Calculated properties

Calculations on the 90.0° [110] asymmetric tilt grain boundary (-1 1 0)/(0 0 -1) in fcc Cu with LAK + Landauer transport (remark: the same calculation in r2SCAN missed its lab check) yield a specific resistance (resistance × area) of 0.172 fΩ m², a mean electron reflectance with the (-1 1 0) grain as the incident side of 18.3 %, a mean electron reflectance with the (0 0 -1) grain as the incident side of 14.3 % and a Landauer conductance per unit area of 0.9501 ×10¹⁵ S/m².
With PBEsol + SOC + Landauer transport, we obtain for the bcc Ta(110) / MnP-type NiSi(010) junction (bottom-to-top order, 11:3 surface-cell match, maximum strain 0.8%, 7° twist between close-packed rows of successive crystals) (remark: the same calculation in r2SCAN missed its lab check on sharp joins of pure metals; an idealized interface; a lower structure may exist) a specific resistance (resistance × area) of 2.03 fΩ m², a R̄ (incident from bottom Ta) of 82.2 %, a R̄ for electrons incident from the upper NiSi of 44.7 % and a Landauer conductance per unit area of 0.3125 ×10¹⁵ S/m².